First-principles data

At the r2SCAN+rVV10 level, sodium europium magnesium antimonide (Na2EuMgSb2) in Pmc21 shows a c-axis hole effective mass of 1.9 m₀, an effective hole mass parallel to a of 3.0 m₀ and a m*h,b of 28 m₀.
According to r2SCAN, Na2SnSiO7C in P21/m has a hole eff. mass (13° from bc-plane normal) of 30 m₀ and a m*h,b of 48 m₀.
At the r2SCAN+rVV10 level, C4H10O in P1 shows a hole eff. mass (3° from a) of 5.4 m₀ and a hole mass mh at 12 degrees from [01−1] of 48 m₀.
At the r2SCAN+rVV10 level, barium cerium thorium phosphide (Ba3CeTh2P6) in C2/m shows a hole eff. mass (2° from a) of 0.75 m₀, a m*h,b of 0.78 m₀ and a hole effective mass mh* at 2° from the (001) normal of 1.1 m₀.
According to r2SCAN, sodium lithium osmium oxide (Na2Li2OsO6) in P-31m has a mh* (ab plane) of 3.3 m₀.
According to r2SCAN, cesium gallium hydride (CsGaH3) in P-1 has a hole effective mass mh* at 18° from the (001) normal of 1.1 m₀, a mh* (9° from b) of 5.4 m₀ and a hole eff. mass (10° from bc-plane normal) of 9.4 m₀.
According to r2SCAN+rVV10, LaRbSiSe4 in P21 has a m*h,b of 0.26 m₀, a hole eff. mass (5° from a) of 4.8 m₀ and a hole effective mass mh* at 5° from the (001) normal of 25 m₀.
At the r2SCAN level, Ag3B6O10I in Pnma shows a m*h,b of 1.3 m₀, an effective hole mass parallel to a of 10 m₀ and a c-axis hole effective mass of 14 m₀.